Computed values

## BeMgS2 (I-42d, #122)
DFT-r2SCAN results
maximum directional lattice thermal conductivity at 300 K from the Boltzmann transport equation with r2SCAN: 25.51 W/(m·K)
lattice thermal conductivity enhancement on isotopic purification at 300 K (r2SCAN): 3.59 %

## InS (P63/mmc, #194)
r2SCAN+rVV10 results
maximum directional lattice thermal conductivity at 300 K from the Boltzmann transport equation with r2SCAN: 15.75 W/(m·K)